DFT results

1. Be_Sn in free-standing monolayer 1T-SnS2: r²SCAN+rVV10 (remark: the same atoms are lower as another defect; such values missed their lab check) transition level above valence band (+2/+1) 0.34 eV, transition level below conduction band (+2/+1) 1.61 eV, transition level relative to the vacuum level (+2/+1) -6.77 eV, transition level above valence band (+1/0) 0.52 eV, transition level below conduction band (+1/0) 1.43 eV, transition level relative to the vacuum level (+1/0) -6.59 eV
2. N occupying the oxygen site in a-InGaZnO4 cooled from the melt at 3 K/ps, EF = E_CBM, chemical potentials from ½N2 and ½O2, O site with bonds of 1.85 Å to Ga, 1.96 Å to Zn, and 2.16 and 2.38 Å to In before substitution: HISS (remark: a learned potential made the glass; not checked against measurements, and a related check on crystals missed; a single hole may be bound too weakly; one site in one model) formation energy (charge 0) 5.35 eV
3. clean (100) surface of TiN, reaction [C5H7O2]* + MoCl5 → Cl* + [C5H7O2]MoCl4* at a full inhibitor layer of acetylacetone (enol) (bound by Hacac → C5H7O2* + ½ H2; 3.4 per nm²), surface cell area 1.78 nm², p = 10 Pa: transition-state theory on r²SCAN+rVV10 (remark: not checked against measurements; each molecule is taken to wait as the bound ion; from a constrained structure, not a true saddle; the adsorbed precursor is ionized, so this holds only at about one per cell; with estimated vibrations) log10 of the prefactor of the reaction from the adsorbed state in s⁻¹ (400 °C) 10.8, log10 of the rate constant of the reaction from the adsorbed state in s⁻¹ (400 °C) -6.1
4. monoclinic HfO2, silicon-vacancy pair (Si_Hf–V_O), charge -2, on the O site with 3 Hf at 2.04 to 2.14 Å, atom: Si with 2 O at 1.76 to 1.79 Å and 1 Hf at 2.81 Å, part of the defect: r2SCAN meta-GGA Bader charge of Si (ground state) 0.99 e
5. zinc-blende Si0.5Ge0.5, germanium vacancy, an ordered alloy, charge -3, spin 1/2, about C2v symmetry, nucleus: Si with 3 Ge at 2.47 to 2.56 Å and 1 Si at 2.73 Å, with the most spin, mean of 2 alike: HSE06 hybrid DFT (remark: a lower, rearranged state exists; the state is in doubt; the isotropic part lacks core polarization) isotropic ²⁹Si hyperfine coupling a -539 MHz, axial ²⁹Si hyperfine coupling b (A∥ = a + 2b) -12.3 MHz
6. amorphous Al2O3 with 7.2 OH per 100 Å² of surface, reaction Mo(CO)6 → Mo(CO)5* + CO at a full inhibitor layer of trichloro(propyl)silane (bound by Si(nPr)Cl3 + H* → SiC3H7Cl2* + HCl; 2.7 per nm²), less one molecule per cell,, lateral cell area: 1.11 nm²: rev-vdW-DF2//r²SCAN+rVV10 (remark: not checked against measurements; one patch of a glass that a learned potential made; the slab has a lower form) reaction energy (from the separated reactants to the adsorbed products) 0.31 eV
7. InBi (P4/nmm), r2SCAN structure: r²SCAN + Boltzmann transport with a constant mean free path (remark: this method missed its lab check; without dispersion, so weakly bound layers or chains may lie too far apart; the mean Hall coefficient's sign depends on the scattering that is assumed; the bands' parts of the mean Hall coefficient nearly cancel, so unequal scattering could change even its sign) ordinary weak-field Hall coefficient at 295 K (negative if electron-like) (field along a) 2.22 ×10⁻¹⁰ m³/C, ordinary weak-field Hall coefficient at 295 K (negative if electron-like) (field along c) 10.8 ×10⁻¹⁰ m³/C, ordinary weak-field Hall coefficient at 295 K (negative if electron-like) (averaged over directions) 5.09 ×10⁻¹⁰ m³/C
8. neutral Zr atom interacting with a neutral Os atom in vacuum, head-on approach along the lowest potential curve found, at the stated c.m. energy: scalar-relativistic CCSD(T) (remark: not checked against measurements) distance of closest approach (at 300 eV) 0.942 Å
9. a-InGaZnO (In:Ga:Zn = 2:1:3), O atom (bonded to 1 Ga and 3 Zn; to 1 In and 3 Zn without the defect; 1.70 Å from the defect) at an O vacancy (charge 0; the missing O was bonded to 1 In, 1 Ga and 2 Zn; nearest metals Zn at 1.7 Å, In at 1.7 Å, Ga at 2.0 Å, Zn at 2.4 Å and Zn at 3.5 Å): r2SCAN meta-GGA (remark: not checked against measurements; a learned potential made the glass; it may ionize in a larger cell; includes a lasting rearrangement of the glass; with the core hole its sign may differ) initial-state O 1s binding-energy shift (relative to its element's mean in the defect-free film) 0.44 eV, initial-state O 1s binding-energy shift (relative to the same atom without the defect) 0.45 eV
10. hydroxylated monoclinic ZrO2(-111) surface with a bridging OH density of 4.5 nm⁻², reaction (O)2Zr(NEtMe)2* + H2O → (O)2Zr(NEtMe)(OH)* + HNEtMe (co-reactant's ligand exchange; following O-H* + Zr(NEtMe)4 → O-Zr(NEtMe)3* + HNEtMe and then O-H* + O-Zr(NEtMe)3* → (O)2Zr(NEtMe)2* + HNEtMe; the grafted Zr is bonded to four O of the surface), 1.33 nm² slab cell: RPBE//r²SCAN+rVV10 (remark: not checked against measurements; the reference surface relaxed to a lower form) adsorption energy before reaction (negative if bound) -0.59 eV, reaction energy (from the separated reactants to the separated products) 0.47 eV, reaction energy (from the separated reactants to the separated products, at the best site found) -0.85 eV, reaction energy (from the separated reactants to the adsorbed products, before desorption) -0.45 eV, desorption energy of the gaseous product 0.92 eV
11. anatase TiO2 supercell of 8 formula units with 1 In and 1 Ta substituting for Ti, lowest in energy of the arrangements tried, relaxed to σij = 0, P-42m space group: r²SCAN+rVV10 (remark: not checked against measurements) shortest lattice constant 3.813 Å, middle lattice constant 3.813 Å, longest lattice constant 9.832 Å, volume per formula unit 35.74 Å³, largest displacement from an ideal site 0.18 Å
12. bare RuAl(110), surface Ru atom (bonded to 6 Al and 4 Ru, and to Cl of the adsorbate; 0.1 Å above the adsorbate-free surface's top heavy atom; one of 2 alike) beside intact adsorbed SiMe2Cl2, coverage 1.00 per nm²: PBEsol ΔSCF on r²SCAN+rVV10 geometries (remark: its lab check passed, but had no case like this; its calibration, in a metal, may not carry over; at best metastable, as a reacted form is lower) core-level Ru 3d5/2 binding energy (from the Fermi level, calibrated to one measured line) 278.69 eV
13. Ta (Im-3m, #229), Cd_Ta at the unstable stacking fault along the 1/2[1-11] slip path on (110): RPBE on r²SCAN geometries (remark: not checked against measurements) segregation energy (on the site nearest the fault plane, negative if bound) 0.002 eV
14. 2×1-reconstructed (100) face of silicon with one hydrogen atom chemisorbed on every dimer atom, band of the symmetric Al-C stretch of CH3 bonded to Al (mixed with the rock of CH3 bonded to Al; one mode per cell) at the reacting site after the step Si-H* + AlMe3 → Si-AlMe2* + CH4, lateral cell size 1.2 nm²: DFT (PBEsol) (remark: not checked against measurements; the product may have lower forms) infrared intensity (per cell, field normal to the surface) 9.8 km/mol
15. bcc Mo(211) roughened by a two-layer-high mound of about one monolayer of its own atoms, 146 Å² surface supercell: PBEsol + Boltzmann transport (remark: the same calculation in r2SCAN missed its lab check) diffuseness 1 - p of electron scattering (share of drift momentum lost, 0 if specular) 0.798, added resistivity times thickness per surface of a thick film (averaged over current directions) 8.90 μΩ cm nm, added resistivity times thickness per surface of a thick film (current along [1-1-1]) 7.86 μΩ cm nm, added resistivity times thickness per surface of a thick film (current along [01-1]) 9.93 μΩ cm nm
16. hydrogen-covered germanium (110) surface, reaction GeCl2(g) + H* → GeHCl2* (insertion in a surface bond) at a surface Ge atom, 1.36 nm² slab cell: transition-state theory on RPBE//r²SCAN+rVV10 (remark: not checked against measurements) log10 of the rate of crossing the barrier in s⁻¹ (from the gas at 1 Torr, per free site, 300 °C) -11.0, log10 of the rate of crossing the barrier in s⁻¹ (from the gas at 1 Torr, per free site, 400 °C) -9.1, log10 of the rate of crossing the barrier in s⁻¹ (from the gas at 1 Torr, per free site, 500 °C) -7.7
17. β-Ga2O3 (C2/m, #12), lithium-lithium pair (Li_Ga–Li_Ga), ground-state configuration in each charge state: HSE06 hybrid DFT (remark: the pair may not be bound; its two charges lie on unlike sites or axes; not checked against measurements) transition level above valence band (-1/-3) 2.18 eV, pressure coefficient of the transition level's height above the valence band (-1/-3) -2 meV/GPa, pressure coefficient of the transition level's depth below the conduction band (-1/-3) 49 meV/GPa
18. gaseous Mo(CO)3(PH3), name: tricarbonyl(phosphine)molybdenum: r²SCAN-D4//ωB97X-D3(BJ) (remark: not checked against measurements) vertical ionization energy 7.90 eV, adiabatic ionization energy 7.67 eV, vertical electron affinity 1.15 eV, adiabatic electron affinity 1.35 eV, anion vertical detachment energy 1.38 eV
19. SrRh6As4 (P-6m2, #187), r2SCAN-optimized geometry: LAK + Boltzmann transport with a constant mean free path (remark: the same calculation in r2SCAN missed its lab check) apparent carrier density from the size of the mean Hall coefficient at 295 K 7.59 ×10²² cm⁻³, Hall mobility at 295 K per nm of mean free path 0.436 cm²/(V s)
20. SiHCl3_ad → SiHCl2_ad + Cl_ad on RhSi(011) (MnP-type, Si-terminated, axes b < a < c): optB88-vdW//rev-vdW-DF2 (remark: not checked against measurements) reaction energy (each species adsorbed separately) -1.37 eV
21. B1 TaC, titanium on the tantalum site: RPBE (remark: not checked against measurements) isotropic principal value of the elastic dipole (positive if it expands the crystal) -3.4 eV
22. bare Cu(111), reaction BuSH → SH* + C4H9* (BuSH = butanethiol), 0.88 nm² cell, gas at 10 Pa: transition-state theory on optB88-vdW//r²SCAN+rVV10 (remark: r2SCAN+rVV10 missed its lab check on sticking probabilities; with estimated vibrations) log10 of the rate constant of the reaction from the adsorbed state in s⁻¹ (250 °C) 3.2
23. bare Ru(0001), reaction SiMe2(tBu)(NMe2) → SiMe2(tBu)* + NMe2* (SiMe2(tBu)(NMe2) = (tert-butyl)(dimethylamino)dimethylsilane), 1.01 nm² cell: optB88-vdW//r²SCAN+rVV10 (remark: not checked against measurements) reaction energy (from the separated reactants to the adsorbed products, with the surface annealed) -1.76 eV
24. Si dangling bond back-bonded to two N and one O near the Si4O5N2/Si(001) interface, 1.9 Å into the amorphous Si4O5N2 from interface 1, total charge 0, reaction: Si-H + HF → Si-F + H2: r2SCAN meta-GGA (remark: one path at one site in one model; only H's modes are counted; not checked against measurements) zero-point correction to the forward barrier (with hydrogen) -0.119 eV, zero-point correction to the forward barrier (with deuterium) -0.084 eV, zero-point correction to the reverse barrier (with hydrogen) 0.100 eV, zero-point correction to the reverse barrier (with deuterium) 0.071 eV, zero-point correction to the reaction energy (with hydrogen) -0.219 eV, zero-point correction to the reaction energy (with deuterium) -0.155 eV
25. RuSi (Pm-3m), interstitial B: DFT (PBEsol) (remark: not checked against measurements) formation energy relative to that of B's most stable site (extreme Ru-rich limit, where a native defect costs no energy) 1.71 eV, formation energy relative to that of B's most stable site (extreme Si-rich limit, where a native defect costs no energy) 0.40 eV, formation energy relative to that of B's most stable site (chemical potentials midway between their two extremes) 0.94 eV
26. anatase TiO2 supercell of 8 formula units with 1 Al and 1 P substituting for Ti, lowest-energy configuration found, relaxed to zero stress, space group P1, parent anatase axes with a ≤ b, single domain at 0 K and constant strain: r²SCAN+rVV10 with PBEsol's Born charges and ε∞ (remark: this method missed its lab check; the cell is polar, so this may be a frozen ferroelectric's response) lowest principal static permittivity 17.9, middle principal static permittivity 30.8, highest principal static permittivity 42.3
27. the reaction SiH3* → SiH2* + H* on Ni/Si-terminated NiSi(010) (axes b < a < c): optB88-vdW//rev-vdW-DF2 (remark: the same calculation in rev-vdW-DF2 missed its lab check; a pose with a barely broken bond is lower) activation barrier from the adsorbed reactant 0.48 eV
28. near-interface V_O, monoclinic HfO2(001) on amorphous SiO2, mixed Hf/Si coordination (1 Hf, 1 Si), 0.6 Å inside a-SiO2 from interface 2: HSE06 hybrid DFT (remark: one site in one model; this method missed its lab check) transition level above valence band of monoclinic HfO2 (0/-1) 5.28 eV, transition level below conduction band of monoclinic HfO2 (0/-1) 0.40 eV, transition level above valence band of amorphous SiO2 (0/-1) 5.89 eV, transition level below conduction band of amorphous SiO2 (0/-1) 1.58 eV
29. amorphous WO3 with an OH density of 4.1 nm⁻², as a model of native W oxide, reaction O-H* + Hf(NMe2)4 → O-Hf(NMe2)3* + HNMe2 (Hf(NMe2)4 = tetrakis(dimethylamido)hafnium) at a full inhibitor layer of bis(dimethylamino)dimethylsilane (bound by SiMe2(NMe2)2 + 2 H* → SiC4H13N* + C2H7N; 2.0 per nm²), less one molecule per cell,, surface cell area 1.46 nm², p = 10 Pa: transition-state theory on r²SCAN+rVV10 (remark: not checked against measurements; from a constrained structure, not a true saddle; one patch of a glass that a learned potential made; the true top may be higher; with estimated vibrations) log10 of the net rate per site in s⁻¹, ignoring competing reactions (150 °C) -5.5, log10 of the net rate per site in s⁻¹, ignoring competing reactions (250 °C) -5.5, log10 of the net rate per site in s⁻¹, ignoring competing reactions (350 °C) -5.4
30. an extra Ga atom in amorphous silicon oxycarbide with 9% C and no H, charge +1, mean over cells' lowest sites: r2SCAN meta-GGA (remark: this method missed its lab check; the glass is a bond-switching model) distance from Ga to its nearest atom 2.46 Å
31. the aqueous conversion of [Ca(NH3)(OH)(H2O)4]⁺ (octahedral, singlet) to [Ca(NH3)(OH)(H2O)3]⁺ (trigonal bipyramidal, singlet), balanced by liquid water: PBE0-D3(BJ)/SMD//B3LYP-D4 with no outer waters (remark: not checked against measurements) standard Gibbs energy change at 25 °C 13.3 kJ/mol
32. gas-phase EI fragmentation pathway VO2Cl + e⁻ → VO2 + Cl⁺ + 2e⁻: B2GP-PLYP-D3(BJ)//ωB97X-D3(BJ) (remark: not checked against measurements) thermochemical threshold energy at 0 K 17.70 eV